Calculated properties

When the (001) face of intermetallic Pd2In (space group Pnma) (12.4 Å thick) is calculated with HSE12s, the density of states within about 0.2 eV of the Fermi level is 0.249 states/eV per atom.
When the (11-20) face of magnesium scandium gold silicide (MgScAu2Si2) (space group P-6m2) (8.4 Å thick) is calculated with HSE06, the density of states within about 0.2 eV of the Fermi level is 0.311 states/eV per atom.
We ran HSE06 on scandium hafnium nitride (Sc4HfN5) (space group Immm) and found that its density of states within about 0.2 eV of the Fermi level is 0.119 states/eV per atom.
We ran rev-vdW-DF2 on the (001) face of intermetallic Ta6WMo5 (space group Immm) (20.3 Å thick) and found that its density of states within about 0.2 eV of the Fermi level is 0.751 states/eV per atom.
When YScAgCu (space group P4mm) is calculated with mTASK, the density of states within about 0.2 eV of the Fermi level is 0.580 states/eV per atom and the mean Fermi velocity is 4.793 10⁵ m/s.
We ran PBEsol on the (100) face of barium platinum germanide (BaPtGe3) (space group I4mm) (6.8 Å thick) (remark: doubtful) and found that its density of states within about 0.2 eV of the Fermi level is 0.487 states/eV per atom.
When the (10-11) face of intermetallic RhPt2Sn4 (space group R-3m) (3.6 Å thick) is calculated with mBEEF (remark: doubtful: the k-mesh, or the interpolation on it, may be too coarse), the density of states within about 0.2 eV of the Fermi level is 0.561 states/eV per atom.
When the (110) face of Hf2ZrCoCu2Al3 (space group Amm2) (5.6 Å thick) is calculated with r2SCAN, the density of states within about 0.2 eV of the Fermi level is 0.750 states/eV per atom.
When the (001) face of platinum copper germanide (Pt4Cu5Ge) (space group P-1) (11.5 Å thick) is calculated with r2SCAN (remark: doubtful: the average over energy may be far from the value at the Fermi level itself, and can even change the other way), the density of states within about 0.2 eV of the Fermi level is 0.318 states/eV per atom.
We ran PBEsol on intermetallic YRuSn3 (space group I4mm) and found that its density of states within about 0.2 eV of the Fermi level is 0.384 states/eV per atom, its shear modulus (Hill average) is 14.91 GPa, its Young's modulus (Hill average) is 42.33 GPa, its elastic constant C11 is 118.3 GPa, its elastic constant C12 is 68.98 GPa and its elastic constant C13 is 73.40 GPa.
When a film with its surfaces parallel to the (001) planes of indium selenide (InSe) (approximately 9 Å thick, with Al on the outermost In sites) is calculated with r2SCAN, the density of states within about 0.2 eV of the Fermi level is 0.453 states/eV per atom.
When PdNiGeSi (space group Pmc21) is calculated with PBEsol, the density of states within about 0.2 eV of the Fermi level is 0.251 states/eV per atom.
We ran LDA on intermetallic SrAg3Ga (space group I4mm) and found that its density of states within about 0.2 eV of the Fermi level is 0.463 states/eV per atom.
When the (110) face of Sc2AsSb (space group P4/mmm) (16.9 Å thick) is calculated with rMS-RPBEl, the density of states within about 0.2 eV of the Fermi level is 0.100 states/eV per atom.
We ran r2SCAN on the (001) face of intermetallic Mg5MnPt6 (space group Immm) (6.2 Å thick) (remark: doubtful) and found that its density of states within about 0.2 eV of the Fermi level is 0.438 states/eV per atom.
We ran HSEsol on In3Al2N4As (space group R3m) and found that its density of states within about 0.2 eV of the Fermi level is 0.050 states/eV per atom.
When scandium carbide (Sc2C) (space group R-3m) is calculated with PBEsol, the density of states within about 0.2 eV of the Fermi level is 0.842 states/eV per atom and the mean Fermi velocity is 1.857 10⁵ m/s.
When a (100) film of Mn2ZrGe2 (about 8 Å thick (on the ordered crystal's own axes), with Fe for the outermost Mn) is calculated with r2SCAN, the density of states within about 0.2 eV of the Fermi level is 0.640 states/eV per atom, the spin polarisation near the Fermi level is -4.08 % and the largest spin moment on one atom is 3.003 μB.
We ran r2SCAN on the (110) face of Sn2SSe2Te (space group Imm2) (16.3 Å thick) and found that its density of states within about 0.2 eV of the Fermi level is 0.213 states/eV per atom.
When the (100) face of strontium cobalt silicide (SrCoSi) (space group P4/nmm) (9.7 Å thick) is calculated with mBEEF, the density of states within about 0.2 eV of the Fermi level is 0.801 states/eV per atom.
We ran PBEsol on the (101) face of hafnium molybdenum germanide (Hf4MoGe3) (space group I4/mcm) (4.7 Å thick) and found that its density of states within about 0.2 eV of the Fermi level is 0.783 states/eV per atom.
When BiTeSe4 (space group P2/m) is calculated with r²SCAN+D3(BJ), the density of states within about 0.2 eV of the Fermi level is 0.507 states/eV per atom.
When intermetallic MoCoNi2 (space group Cmcm) is calculated with HSE06, the density of states within about 0.2 eV of the Fermi level is 0.516 states/eV per atom.
When the (100) face of yttrium palladium silicide (YPd2Si2) (space group I4/mmm) (6.1 Å thick) is calculated with HSE06, the density of states within about 0.2 eV of the Fermi level is 0.482 states/eV per atom.
When barium rhodium antimonide (BaRh2Sb) (space group R-3m) is calculated with PBEsol, the density of states within about 0.2 eV of the Fermi level is 0.421 states/eV per atom, the mean Fermi velocity is 4.247 10⁵ m/s, the shear modulus (Hill average) is 26.25 GPa, the Young's modulus (Hill average) is 69.95 GPa, the elastic constant C11 is 156.2 GPa and the elastic constant C12 is 68.42 GPa.
We ran rVV10 on a 2D form of NbWS2Te2 (space group Cm) (thickness of 2 layers) and found that its density of states within about 0.2 eV of the Fermi level is 0.651 states/eV per atom.
When the (111) surface of Ti6In2N (space group Fm-3m) (4.8 Å film) is calculated with r²SCAN+SOC, the density of states within about 0.2 eV of the Fermi level is 1.816 states/eV per atom.
We ran r2SCAN on the (001) face of Ag3TeS3 (space group P21/m) (8.1 Å thick) and found that its density of states within about 0.2 eV of the Fermi level is 0.288 states/eV per atom.
We ran r2SCAN on the (100) surface of SrNiGe2 (space group Cmmm) (6.2 Å film) and found that its density of states within about 0.2 eV of the Fermi level is 0.504 states/eV per atom.
When a film with its surfaces parallel to the (001) planes of intermetallic MnGaSn (film thickness ~12 Å) is calculated with PBEsol, the density of states within about 0.2 eV of the Fermi level is 0.731 states/eV per atom, the spin polarisation near the Fermi level is 26.49 % and the largest spin moment on one atom is 2.408 μB.
When the (110) face of intermetallic Ru3RhAl4 (space group P4/mmm) (10.5 Å thick) is calculated with SOGGA, the density of states within about 0.2 eV of the Fermi level is 0.798 states/eV per atom.
When Sn2Se3 (space group R-3c) is calculated with vdW-DF-cx, the density of states within about 0.2 eV of the Fermi level is 0.652 states/eV per atom.